Crystal, System, Functional, Remark, "Energy of reactive adsorption from the gas phase, negative for exothermic adsorption [eV]"
"AlMe2(OiPr) adsorbed on bare Si(100), with buckled dimers (p(2×2))", "coverage 0.85 per nm², reacted: split into AlC4H10O (on Si) and CH3 (on Si), 1 Al-C bond opened", ωB97M-V//r2SCAN+rVV10, "the same calculation in r2SCAN+rVV10 missed its lab check; counts from the monomer, though the vapour can be largely dimers; other products may be lower", -3.72